Within r²SCAN, the (001) surface of PtSn4 in Ccce (13.1 Å film) (remark: doubtful: it includes the strain energy of another functional's geometry) is found to have a γ_surf of 0.63 J/m^2.
The (110) surface of Cd3SeS2 in Cmc21 (6.3 Å film) was studied in GGA-PBEsol, where its γ_surf equals 0.39 J/m^2.
The (001) surface of SnGeO4 in P21/c (5.0 Å film) was studied in GGA-PBE, where its γ_surf equals 1.05 J/m^2.
Within PET-OMat-S+D3(BJ) (machine-learned potential), the (100) surface of TaP2 (tantalum diphosphide) in C2/m (15.4 Å film) is found to have a γ_surf of 2.74 J/m^2.
The (010) surface of SnGe2STe2 in Cm (4.2 Å film) was studied in GGA-PBE, where its γ_surf equals 0.17 J/m^2.
The (11-20) surface of θ-tantalum(III) nitride (5.9 Å film) was studied in GGA-PBE (remark: doubtful: it includes the strain energy of another functional's geometry), where its γ_surf equals 3.36 J/m^2.
The (100) surface of WTiO4 in Pmma (3.9 Å film) was studied in r²SCAN, where its γ_surf equals 0.75 J/m^2.
Within PET-MAD-S 1.6+D3(BJ) (machine-learned potential), the (11-20) surface of Al2PSb in R3m (4.1 Å film) is found to have a γ_surf of 0.66 J/m^2.